Formula	Space group	System	Functional	Remark	Result
Ba₅Sr₂Au₂	P-3m1	-	DFT-PBEsol	-	volume 48.7 Å³/atom
B2 PdCu	Pm-3m	-	DFT-PBEsol	doubtful: the average over energy may be far from the value at the Fermi level itself, and can even change the other way	density of states within about 0.4 eV of the Fermi level 1.169 states/eV per atom
Pt₂Cu₅Ge	Pbam	neutral Cu_Ge center, 32-atom simulation cell	DFT-PBEsol	-	density of states within about 0.4 eV of the Fermi level 0.293 states/eV per atom
LiFeTi2O6	R3	neutral O vacancy (site 1 of 2), 40-atom cell	DFT-HSE06	not the ground state; doubtful	calculated widest gap near the Fermi level 1.535 eV
MoRu₆Al₅(001) surface	Immm	thickness t = 12.7 Å	HISS	-	density of states within about 0.2 eV of the Fermi level 0.311 states/eV per atom
Hf₅Ge₃	P6₃/mcm	-	DFT-HSE06	-	density of states within about 0.4 eV of the Fermi level 0.368 states/eV per atom
BaSiF₆ (barium hexafluorosilicate)	Fm-3m	(110) surface plane, thickness t = 12.1 Å	HSE12+SOC	-	electron affinity 1.93 eV
Pt₁₂AgZn₃	P4/mmm	-	r2SCAN+SOC	-	density of states within about 0.4 eV of the Fermi level 0.751 states/eV per atom
NbRhPtCu(100) surface	I-4m2	thickness t = 3.9 Å	DFT-r2SCAN	-	surface energy 2.49 J/m2
Mg₃Au₁₂In	P4/mmm	neutral Auᵢ center, 32-atom simulation cell	DFT-PBEsol	-	density of states within about 0.4 eV of the Fermi level 0.291 states/eV per atom
Mn₃Fe₄(101) surface	I4/mmm	thickness t = 8.2 Å	DFT-r2SCAN	doubtful: the cells may differ in a second way, such as a distortion that only some of them made, so their differences needn't come from the stated change	surface energy 1.46 J/m2
SnSb₂Te₄	R-3m	-	rMS-RPBEl	-	calculated widest gap near the Fermi level 0.267 eV; calculated gap between filled and empty levels 0.267 eV
VTe2H	R3m	sheet, 2 layers	DFT-r2SCAN	-	ionization potential 5.05 eV
BaSrCa₂Sb₂O	I4mm	-	HISS	-	calculated band gap 1.49 eV
InGaS₂(010) surface	P2₁/m	thickness t = 9.2 Å	DFT-HSE06	-	calculated smallest direct gap 2.208 eV
Sr₂H₃B₅O₁₁	C2	neutral Bᵢ center, pure-element reservoirs, 42-atom supercell	MS0	doubtful: it includes the strain energy of another functional's geometry	formation energy 1.83 eV